At the PBE level, ordered Na0.25Li1.75O (P-43m) shows a mass density of 2.058 g/cc, an avg. NN distance r_NN of 2.039 angstrom, a cell parameter a of 4.782 angstrom, a mean bond length at the Li site for 4-fold coordination of 2.059 angstrom and a mean bond length at the Na site for 4-fold coordination of 2.169 angstrom. At the PBEsol level, GaIn4Sb3As2 (Cm) shows a mass density of 5.680 g/cc, an avg. NN distance r_NN of 2.627 angstrom, a cell parameter a of 22.92 angstrom, a lattice constant b of 4.432 angstrom, a lattice constant c of 6.242 angstrom and an angle between the a and c axes of the conventional cell of 105.6 degrees. According to PBE+D3(BJ), Se8S (P1) has a mass density of 5.093 g/cc, an avg. NN distance r_NN of 2.384 angstrom, a cell parameter a of 6.455 angstrom, a lattice constant b of 6.489 angstrom, a lattice constant c of 6.510 angstrom and a mean bond length at the Se site for 2-fold coordination of 2.419 angstrom. According to PBEsol, Ag2CuRh (Cmmm) has a mass density of 10.90 g/cc, an avg. NN distance r_NN of 2.709 angstrom, a cell parameter a of 5.472 angstrom, a lattice constant b of 7.857 angstrom, a lattice constant c of 2.709 angstrom and a mean bond length at the Cu site for 12-fold coordination of 2.741 angstrom. According to PBEsol, Nb2ZrHfO8 (I-42m) has a mass density of 7.612 g/cc, an avg. NN distance r_NN of 2.048 angstrom, a cell parameter a of 5.021 angstrom, a lattice constant c of 10.10 angstrom, a mean bond length at the Hf site for 4-fold coordination of 2.051 angstrom and a mean bond length at the Zr site for 4-fold coordination of 2.082 angstrom. At the PBEsol level, In2SnPb (I-42d) shows a mass density of 8.335 g/cc, an avg. NN distance r_NN of 3.015 angstrom, a cell parameter a of 8.336 angstrom, a lattice constant c of 6.371 angstrom, a mean bond length at the Sn site for 6-fold coordination of 3.046 angstrom and a mean bond length at the Pb site for 6-fold coordination of 3.149 angstrom. At the r2SCAN+D3(BJ) level, Hg3Sb2S2Cl8 (C2/m) shows a mass density of 4.967 g/cc, an avg. NN distance r_NN of 2.505 angstrom, a cell parameter a of 12.97 angstrom, a lattice constant b of 7.432 angstrom, a lattice constant c of 9.134 angstrom and an angle between the a and c axes of the conventional cell of 115.1 degrees. According to PBEsol, SnHfSi2O8 (Immm) has a mass density of 6.638 g/cc, an avg. NN distance r_NN of 1.843 angstrom, a cell parameter a of 5.879 angstrom, a lattice constant b of 6.334 angstrom, a lattice constant c of 6.467 angstrom and a mean bond length at the Sn site for 6-fold coordination of 2.055 angstrom. According to PBEsol, Sn4Sr3BaO8 (P1) has a mass density of 5.905 g/cc, an avg. NN distance r_NN of 2.211 angstrom, a cell parameter a of 5.118 angstrom, a lattice constant b of 5.230 angstrom, a lattice constant c of 10.55 angstrom and a mean bond length at the Ba site for 6-fold coordination of 2.751 angstrom. According to PBEsol, PdCuAgCo (P3m1) has a mass density of 9.442 g/cc, an avg. NN distance r_NN of 2.499 angstrom, a cell parameter a of 4.815 angstrom, a lattice constant c of 8.851 angstrom and a mean bond length at the Pd site for 9-fold coordination of 2.651 angstrom. At the PBE+D3(BJ) level, Se2S (P1) shows a mass density of 4.404 g/cc, an avg. NN distance r_NN of 2.269 angstrom, a mean bond length at the Se site for 2-fold coordination of 2.352 angstrom and a mean bond length at the S site for 2-fold coordination of 2.269 angstrom. At the PBEsol level, ferroelectric LiNbO3 (R3c) shows a mass density of 4.667 g/cc, an avg. NN distance r_NN of 1.916 angstrom, a cell parameter a of 5.134 angstrom, a lattice constant c of 13.82 angstrom and a mean bond length at the Nb site for 6-fold coordination of 1.999 angstrom. Experimentally, LiNbO3 (R3c) has a density of 4.65 g/cm³ (single crystal, 298 K) and a = 5.147, c = 13.856 Å (stoichiometric, hexagonal axes). According to PBE, Co4MoV (C2/m) has a mass density of 8.993 g/cc, an avg. NN distance r_NN of 2.507 angstrom, a cell parameter a of 4.399 angstrom, a lattice constant b of 7.710 angstrom, a lattice constant c of 4.400 angstrom and an angle between the a and c axes of the conventional cell of 108.8 degrees. According to r2SCAN, NbTaAsP (Cm) has a mass density of 9.468 g/cc, an avg. NN distance r_NN of 2.557 angstrom, a cell parameter a of 12.09 angstrom, a lattice constant b of 3.377 angstrom, a lattice constant c of 10.21 angstrom and an angle between the a and c axes of the conventional cell of 106.5 degrees. At the PBEsol level, Ni3Co2Gd (Cmmm) (remark: not the ground state) shows a mass density of 9.481 g/cc, an avg. NN distance r_NN of 2.447 angstrom, a cell parameter a of 4.698 angstrom, a lattice constant b of 8.561 angstrom, a lattice constant c of 3.930 angstrom and a mean bond length at the Co site for 6-fold coordination of 2.376 angstrom. At the PBEsol level, MoNbTa2C3 (Pm) shows a mass density of 11.72 g/cc, an avg. NN distance r_NN of 2.150 angstrom, a cell parameter a of 5.358 angstrom, a lattice constant b of 3.097 angstrom, a lattice constant c of 10.18 angstrom and an angle between the a and c axes of the conventional cell of 100.2 degrees.